Calculated properties

| crystal | space group | method | net moment [μB per atom] |
|---|---|---|---|
| Al₂CsO₄Tl | No. 26 | DFT-r2SCAN | 0.00 |